rev-vdW-DF2 gives black P in Cmce, no. 64 a nearest-neighbor P-P distance of 2.240 Å.